DFT results

[BLYP] LaTe₂(100) (Pma2), film thickness 15.8 Å: work function Φ = 4.12 eV